{"formula": "tetragonal TlNiF4", "sg": "#88", "xc": "CAM-B3LYP", "theoretical band gap by CAM-B3LYP [eV]": 5.15}